Computed values

compound, symmetry, case, theory, remark, result
ZrB2, P6/mmm, "interstitial O, under 1 bar each of H2O and H2, if no compound forms", RPBE on rescaled r²SCAN geometries, not checked against measurements, log₁₀ solubility of O (O/host atomic ratio) at 100 °C -56.3; log₁₀ solubility of O (O/host atomic ratio) at 400 °C -32.1; log₁₀ solubility of O (O/host atomic ratio) at 800 °C -20.8
"bare tetragonal SrTiO3(001), TiO2-ended", -, "ordered monolayer of the sulfonic acid C8H18O3S (R-SO3H → RSO3* + H*, R = octyl, H* on a surface anion), grafting density 3.3 molecules/nm², 1 per simulation cell", rev-vdW-DF2, not checked against measurements, grafting energy per molecule from the vapour onto the ungrafted surface (favourable when negative) -3.28 eV; grafting energy per unit area from the vapour onto the ungrafted surface (negative = favourable) -10.8 eV/nm²